First-principles data

## Tl2SrSb4Si4O20 (space group P-31m, no. 162)
r2SCAN+rVV10 results
atomic volume: 15.3 A^3/atom

## NaLiCa4Sb2O2 (space group P-4m2, no. 115)
r2SCAN+rVV10 results
magnetic moment: 0.00 Bohr magnetons per atom